Computed values

Crystal  Case  Functional  Remark  Shortest Al-Ni bond distance [angstrom]  Maximum Al–Ni bond length [angstrom]  Minimum bond distance r_min(Al–Al) [angstrom]  Length of the longest aluminum–aluminum bond [angstrom]  Substrate–adsorbate bond distance d(Al–Cl) [angstrom]
clean NiAl(110)  surface Al atom (bonded to 6 Ni and 4 Al, and to Cl of the adsorbate; level with the adsorbate-free surface's top heavy atom; one of 2 alike) beside reacted SiMe2Cl2 (split into C2H6ClSi (on Al and Ni) and Cl (on Al and Ni)), coverage 1.08 per nm²  r2SCAN+rVV10  other products may be lower  2.43  2.58  2.88  2.96  2.31